Simulation summary

Formula	Symmetry	Theory	Electron effective mass m* [mₑ]
ZrGe2Si3N8	Pm	DFT-PBEsol	0.47
BiSbSeTe2	P2/m	DFT-r2SCAN	0.10